First-principles data

Within r²SCAN+D3(BJ), AuPtSc (I4mm, tetragonal) is found to have a density of states within about 0.4 eV of the Fermi level of 0.436 states/eV per atom.